Calculated properties

Q: What does ωB97X-D3(BJ) give for gaseous SiH2(OH2)⁻ (doublet, in loosely held pieces, anion of: aquadihydridosilicon)?
A: The shortest Si–H interatomic distance is 1.536 Å and the distance between Si and O is 3.464 Å.